Calculated properties

- SiO2 on 4H-SiC(11-20), Si atom (bonded to 2 O at 1.60 to 1.90 Å, 1 C at 1.90 Å and 1 Si at 2.44 Å; 1.6 Å from the defect's centre; 0.6 Å into the amorphous SiO2 from the interface) at an O vacancy with added H (charge +1; 0.7 Å into the amorphous SiO2 from the interface) in a stack: r2SCAN ΔSCF on HSE06 geometries (remark: atoms' shifts narrowly missed their lab check; one small model of the interface; the passivant doesn't stay bonded at the defect; the frozen core made Si's shifts 12% too large in test molecules; includes this model's interface dipole) core-level Si 2p binding-energy shift (relative to the mean line inside the 4H-SiC without the defect) 2.09 eV
- the reaction CH3C(O)CHC(CH2)O* → CH2C(O)CHC(CH2)O* + H* on Ir(100): rev-vdW-DF2 (remark: not checked against measurements) reaction energy (each species adsorbed separately) -0.48 eV
- clean Ge(100)-p(2×2) with buckled dimers, I atom (bonded to Hf, and to Ge of the surface; I-Hf 2.75 Å, I-surface Ge 2.90 Å) of intact adsorbed HfI4, at a coverage of 0.78/nm²: PBEsol ΔSCF on r2SCAN+rVV10 geometries (remark: not checked against measurements) core-level I 3d5/2 binding-energy shift (relative to I bonded to Hf in gaseous HfI4) -1.08 eV
- Mn substituting for Al at the Σ7 (321)[1̄11] symmetric tilt grain boundary in CsCl-type RuAl, solute on the Al site 1.5 Å away from the interface plane, boundary area of 1.00 nm² per solute atom: DFT-r2SCAN (remark: not checked against measurements) segregation energy from a substitutional site in bulk RuAl (negative if bound) -0.04 eV
- reaction Co(Me-amd)2* → Co(CH3NC(CH2)NCH3)(Me-amd)* + H* on Si-terminated CoSi2(111) precovered with 8.1 H per nm², 1.49 nm² cell, Me-amd: N,N'-dimethylacetamidinate: rev-vdW-DF2 (remark: this method missed its lab check on clean surfaces' barriers; the layer has a lower arrangement that the search missed) energy of the transition state relative to the gas-phase reactant -2.87 eV
- boron nitride (space group F4̄3m), Mn substituting for B, charge +1, spin 1/2, about D2d symmetry, nucleus: B with 4 N at 1.56 to 1.57 Å, 3.62 Å from the atom with the most spin, mean of 4 alike: DFT-HSE06 (remark: in a test radical the isotropic part was over 25% off the all-electron value) isotropic ¹¹B hyperfine coupling a 0.14 MHz, axial ¹¹B hyperfine coupling b (A∥ = a + 2b) 0.58 MHz
- AlN(101̄0) with one OH on each top Al and one H on each top N, after adsorption of 6.5 HCl per nm², simulation cell with a 0.93 nm² cross-section parallel to the surface: r2SCAN+rVV10 (remark: a rebuilt layer, which a real surface needn't reach; from a provisional projection; the starting surface has a lower form) mean H-N ICOHP (added H bonded to 1 N) -8.62 eV, mean H-N bond order ICOBI (added H bonded to 1 N) 0.82
- amorphous In-Ga-Zn oxide (In:Ga:Zn = 1:1:2), O atom (bonded to 2 In and 1 Zn; 3.42 Å from the defect) at interstitial H (charge -1; as H on metal; nearest metals Zn at 1.7 Å, In at 2.0 Å, In at 2.8 Å, Zn at 3.1 Å and Ga at 3.4 Å): DFT-r2SCAN (remark: not checked against measurements; a learned potential made the glass; usually not the lowest form at this charge; without the cell's charged background, about 0.2 eV higher per unit of positive charge; with the core hole its sign may differ) initial-state O 1s binding-energy shift (relative to its element's mean in the defect-free film) -0.43 eV, initial-state O 1s binding-energy shift (relative to the same atom without the defect) 0.00 eV